Formula  Case  Method  Remark  Result
3C-SiC (F-43m) with Te on 3.12% of the Si sites (1.5×10²¹ cm⁻³)  periodic array of neutral dopants, at the undoped r2SCAN lattice, site symmetry -43m, no spin-orbit coupling  r2SCAN  not checked against measurements; another form is close in energy, and other methods may prefer it  Fermi energy E_F above the conduction-band minimum (CBM) 0.902 eV
Si3Ge (P-4m2) with As on 3.12% of the Ge sites (3.8×10²⁰ cm⁻³)  ordered alloy, periodic array of neutral dopants, at the undoped r2SCAN lattice, no spin-orbit coupling  HSE06 on r²SCAN geometries  not checked against measurements; the sampled k-points may miss some valleys  penetration of the Fermi level into the conduction band of the impurity-free host with as many electrons in a uniform positive background 0.301 eV
Zn-site-doped InGaZnO4 (R3m, Lu/(Lu + Zn) = 6.25 at.%, N_Lu = 7.7×10²⁰ cm⁻³)  Ga and Zn ordered into separate layers, periodic impurities in the neutral charge state, lattice vectors from r2SCAN before doping, SOC off  TASK on r²SCAN geometries  not checked against measurements  Fermi energy E_F above the conduction-band minimum (CBM) 0.911 eV
ZnO (space group P63mc) doped with 2.6×10²¹ cm⁻³ Si (6.25% of the Zn sublattice)  periodic charge-neutral doping, pristine r2SCAN lattice constants, SOC not included  LAK on r²SCAN geometries  not checked against measurements; the Fermi level is uncertain  Fermi energy E_F above the conduction-band minimum (CBM) 2.260 eV